Within DFT-PBEsol, Y2Hf2N3 in R-3m is found to have a rigidity modulus of 115 GPa and an elastic modulus of 285 GPa.
HgP in R-3m was studied in DFT-r2SCAN, where its atomic volume equals 24.2 Å3/atom.
Within r2SCAN, of the electrons alone, at long wavelengths, ferroelectric orthorhombic HfO2 is found to have a n of 2.168 and a birefringence of 0.052. In the lab, HfO2 (phase not stated) shows a refractive index of 1.95 (infrared).
CdInSbTe in R3m was studied in DFT-HSE06, where its calculated smallest direct gap equals 0.82 eV and its calculated SOC-corrected band gap equals 0.55 eV.
Tl4GeS4 in Cc was studied in DFT-r2SCAN, where its ΔE_f equals -0.51 eV atom⁻¹.
InAsS3 (0 1 0) in Cmc2_1 was studied in the study of adsorption in HSE06+D4 (starting from r2SCAN+rVV10's structures), where its E_ads(H) from HSE06+D4 equals 0.88 eV.
Within r2SCAN+rVV10, Hg3ZnS4 in P-43m is found to have a magnetic moment of 0.00 μB per atom.
Within r2SCAN+rVV10, ZnGeTeO6 in P312 is found to have a calculated E_g of 2.72 eV.
Within r2SCAN+rVV10, InSbSe in Pnma is found to have a bulk modulus B of 23 GPa.
Within r2SCAN+rVV10, L12 ScAl3 in Pm-3m is found to have a density of 3.08 g/cc, an energy relative to competing phases of -86 meV/atom, a crystal binding energy relative to isolated atoms of 4.35 eV atom⁻¹ and a DOS at the Fermi level of 0.30 per eV per atom. Experiment gives it a density of 3.032 g/cm³ (X-ray density).
Within DFT-r2SCAN, YMn2B6 in Immm is found to have an atomic volume of 9.1 Å3/atom.
SrAu2O4 in I4_1/a was studied in DFT-r2SCAN, where its static relative permittivity ε_r screening a point charge equals 9.5.